Calculated properties

Formula  System  Theory  Remark  Result
a-In-Ga-O (cation ratio In:Ga = 1:5)  O atom (neighbours Ga at 1.82 Å (which has 4 O), Ga at 1.89 Å (4 O), Ga at 2.12 Å (5 O); 2.59 Å from the defect) at an O vacancy (charge 0; the missing O was bonded to 3 Ga; nearest metals Ga at 1.4 Å, Ga at 1.7 Å, Ga at 2.1 Å, Ga at 3.1 Å and Ga at 3.6 Å)  LAK on r²SCAN geometries  such values missed their lab check; a learned potential made the glass  ¹⁷O NMR quadrupolar coupling parameter C_Q 4.98 MHz; asymmetry parameter of the nuclear quadrupole interaction 0.66
a-In-Zn-O (cation ratio In:Zn = 5:1)  O atom (bonded to 3 In and 1 Zn; 3.06 Å from the defect) at an O vacancy (charge 0; the missing O was bonded to 2 In and 1 Zn; nearest metals In at 1.2 Å, In at 2.1 Å, Zn at 2.2 Å, Zn at 3.1 Å and In at 3.4 Å)  DFT (r2SCAN)  such values missed their lab check; a learned potential made the glass  ¹⁷O NMR quadrupolar coupling parameter C_Q -1.53 MHz; asymmetry parameter of the nuclear quadrupole interaction 0.74
a-Ga-Zn-O (cation ratio Ga:Zn = 1:1)  O atom (bonded to 1 Ga and 3 Zn at 1.90 to 2.08 Å), defect-free, melt-quenched sample 4  DFT (r2SCAN)  such values missed their lab check; a learned potential made the glass  ¹⁷O NMR quadrupolar coupling parameter C_Q 1.70 MHz; asymmetry parameter of the nuclear quadrupole interaction 0.54
a-In-Ga-O (cation ratio In:Ga = 3:1)  O atom (bonded to 4 In; 3.04 Å from the defect) at an O vacancy (charge 0; the missing O was bonded to 4 In; nearest metals In at 1.5 Å, In at 2.2 Å, In at 2.2 Å, In at 2.5 Å and In at 3.7 Å)  DFT (r2SCAN)  such values missed their lab check; a learned potential made the glass  ¹⁷O NMR quadrupolar coupling parameter C_Q -1.99 MHz; asymmetry parameter of the nuclear quadrupole interaction 0.69
non-crystalline In–Ga–Zn oxide with [In]:[Ga]:[Zn] = 4:1:1  O atom (bonded to 3 In and 1 Zn at 2.07 to 2.48 Å), defect-free, melt-quenched sample 6  DFT (r2SCAN)  such values missed their lab check; a learned potential made the glass  ¹⁷O NMR quadrupolar coupling parameter C_Q -3.36 MHz; asymmetry parameter of the nuclear quadrupole interaction 0.73
non-crystalline In–Ga–Zn oxide with [In]:[Ga]:[Zn] = 10:1:1  O atom (bonded to 4 In; 2.78 Å from the defect) at interstitial H (charge +1; as a hydroxyl; nearest metals Zn at 2.5 Å, In at 2.7 Å, In at 2.8 Å, In at 2.8 Å and In at 3.4 Å)  DFT (r2SCAN)  such values missed their lab check; a learned potential made the glass  ¹⁷O NMR quadrupolar coupling parameter C_Q 3.15 MHz; asymmetry parameter of the nuclear quadrupole interaction 0.20
underdense amorphous InGaZnO4 of density 5.24 g/cm³  O atom (bonded to 1 In and 2 Ga; 3.25 Å from the defect) at an O vacancy with one H 3.9 Å away (charge -1; as H on metal; the missing O was bonded to 2 In and 1 Ga; the metals nearest to the vacant site are In at 1.6 Å, In at 2.0 Å, In at 2.9 Å, In at 3.5 Å and Ga at 3.5 Å)  LAK on r²SCAN geometries  such values missed their lab check; a learned potential made the glass; metals trap two of the electrons, and in HSE06 such forms are almost never as stable as charge +1  ¹⁷O NMR quadrupolar coupling parameter C_Q 4.94 MHz
non-crystalline In–Ga–Zn oxide with [In]:[Ga]:[Zn] = 5:1:6  O atom (bonded to 3 In and 1 Ga; 3.36 Å from the defect) at an O vacancy holding one H (charge +1; as H on metal; the missing O was bonded to 3 In; nearest metals In at 2.1 Å, In at 2.3 Å, In at 2.5 Å, Zn at 3.4 Å and In at 3.5 Å)  LAK on r²SCAN geometries  such values missed their lab check; a learned potential made the glass  ¹⁷O NMR quadrupolar coupling parameter C_Q -2.08 MHz
non-crystalline In–Ga–Zn oxide with [In]:[Ga]:[Zn] = 2:3:1  O atom (bonded to 2 Ga and 1 Zn; 3.81 Å from the defect) at interstitial H (charge +1; as a hydroxyl; nearest metals Ga at 2.6 Å, Ga at 2.6 Å, In at 2.7 Å, Zn at 2.8 Å and Ga at 2.8 Å)  LAK on r²SCAN geometries  such values missed their lab check; a learned potential made the glass; includes a lasting rearrangement of the glass  ¹⁷O NMR quadrupolar coupling parameter C_Q 4.48 MHz
amorphous Ga-Zn oxide (Ga:Zn = 1:5)  O atom (bonded to 1 Ga and 2 Zn; 3.36 Å from the defect) at interstitial H (charge -1; as H on metal; nearest metals Zn at 1.7 Å, Zn at 1.8 Å, Zn at 2.9 Å, Zn at 3.0 Å and Ga at 3.1 Å)  DFT (r2SCAN)  such values missed their lab check; a learned potential made the glass; usually not the lowest form at this charge  ¹⁷O NMR quadrupolar coupling parameter C_Q 4.16 MHz; asymmetry parameter of the nuclear quadrupole interaction 0.55
a-In-Zn-O (cation ratio In:Zn = 1:2)  O atom (bonded to 4 In; 3.38 Å from the defect) at interstitial H (charge -1; as a hydroxyl; nearest metals In at 2.4 Å, Zn at 2.5 Å, Zn at 2.5 Å, In at 2.6 Å and Zn at 3.4 Å)  LAK on r²SCAN geometries  such values missed their lab check; a learned potential made the glass; it may ionize in a larger cell; metals trap two of the electrons, and in HSE06 such forms are almost never as stable as charge +1  ¹⁷O NMR quadrupolar coupling parameter C_Q 1.71 MHz
amorphous Ga-Zn oxide (Ga:Zn = 2:1)  O atom (bonded to 1 Ga and 3 Zn; to 1 Ga and 2 Zn without the defect; 2.82 Å from the defect) at an O vacancy holding one H (charge -1; as H on metal; the missing O was bonded to 3 Ga; nearest metals Ga at 1.5 Å, Ga at 1.7 Å, Ga at 2.1 Å, Zn at 3.6 Å and Ga at 3.6 Å)  DFT (r2SCAN)  such values missed their lab check; a learned potential made the glass; metals trap two of the electrons  ¹⁷O NMR quadrupolar coupling parameter C_Q -3.03 MHz; asymmetry parameter of the nuclear quadrupole interaction 0.78